compound, space group, theory, elastic constant C44 [GPa], highest zone-centre vibration of the computed cell [cm⁻¹], energy of mixing from SrPt3Ga2 and CaPt3Ga2 in the P6/mmm structure [meV/atom], Poisson's ratio (Hill average), longitudinal speed of sound in a polycrystal [km/s], transverse speed of sound in a polycrystal [km/s]
SrCaPt6Ga4, "P6/mmm, No. 191", SevenNet-0 (machine-learned potential), 34.40, 239.9, 0.300, 0.388, 3.962, 1.694